Calculated properties

Crystal & Symmetry & Case & Theory & Remark & Result \\
\hline
Nb3Zn & Pm-3n & Ga replacing Zn (GaZn), 1 out of 8 & PET-MAD-S 1.6 (machine-learned potential) & - & substitution energy -0.90 eV \\
La2C2O & C2/c & - & PBEsol & - & volume 18.5 Å³ per atom \\
LaZn3N3 & P63/mmc & neutral Zn vacancy (VZn) (3-fold site), 42 atoms per supercell & BLYP & doubtful: the moment doesn't fit the electron count, so bands are partly filled on this k-mesh & net spin moment of the cell 1.785 μB; largest spin moment on one atom 0.486 μB \\
MgSiO3 & Imm2 & F substituting for O (site 1 of 4), 1 in 18 & PBEsol & - & substitution energy 2.72 eV \\
Au2Al & Cmc21 & (010) slab, 8.9 Å thick & BEEF-vdW & doubtful: it includes the strain energy of another functional's geometry & surface energy 0.98 J/m² \\
Ca2Pt4CuGe3 & P-4m2 & - & PBEsol & - & density of states within about 0.4 eV of the Fermi level 0.486 states/eV per atom \\
Ti7AgC8 & P4/mmm & far pair & HSE06 & doubtful: it includes the strain energy of another functional's geometry & interaction energy of the pair (negative for attraction) -0.318 eV \\
TiCo2Pt & P4/mmm & neutral Pt vacancy, 32-atom cell, from the pure elements & r2SCAN+rVV10 & doubtful: the cells may be in different spin or electronic states, so their differences needn't come from the stated change & formation energy 1.21 eV \\
ZrVSe4 & P2/m & two-dimensional structure, 1-layer & rVV10 & - & mean distance to the nearest neighbour 2.596 Å; height between the outermost atoms 3.264 Å; lattice constant a 3.627 Å; lattice constant b 6.299 Å \\
CoAgCu4 & P4mm & (110) slab, 3.7 Å thick & WC & doubtful & spin polarisation near the Fermi level -47.00 % \\
Bi2Sb2STe5 & P2/m & - & rVV10 & - & bulk modulus 33 GPa \\
V8Ir & I4/mmm & (110) slab, 12.6 Å thick & PBEsol & - & surface energy 3.09 J/m² \\
Mn2Rh3Sb & P-3m1 & - & r2SCAN & - & net magnetic moment 1.67 μB per atom \\
ZrTiTe3 & P21/m & (010) slab, 3.8 Å thick & vdW-DF3-opt2 & doubtful: it includes the strain energy of another functional's geometry & surface energy 0.65 J/m² \\
Ga3Bi & P63/mmc & (10-10) slab, 17.1 Å thick & PBEsol & doubtful & surface energy 0.41 J/m² \\
MgIrZn & I4mm & (110) slab, 8.9 Å thick & PET-OMAD-S (machine-learned potential) & - & surface energy 1.55 J/m² \\